- LaCrAsO (P4/nmm), neutral oxygen monovacancy (V_{O}): DFT (r2SCAN) change of the net moment by a vacancy 0.00 μB
- V6MnGa (111) surface (Pm-3): DFT (r2SCAN) surface energy 2.81 J/m²
- TaCu63 (Fm-3m): DFT (r2SCAN) volume 11.6 Å³ per atom
- CaZn3O4 (Pm-3m): DFT (r2SCAN) bulk modulus 164 GPa
- Fe2VSe3 (P21/m), scheme: MBD-FI, parts: layers: HSE06+MBD-FI (on r²SCAN+rVV10's structures) exfoliation energy in HSE06+MBD-FI 21.15 meV/Å²
- BaBiO(BO3) (Pnma): hybrid DFT (HSE06) calculated least direct gap 5.11 eV, calculated band gap with spin-orbit coupling 4.73 eV
- Ni6SiB2 (Immm): DFT (r2SCAN) volume 9.3 Å³ per atom
- ordered Mg0.5Zn0.5TiO3 (R3): DFT (r2SCAN) energy of formation -2.95 eV per atom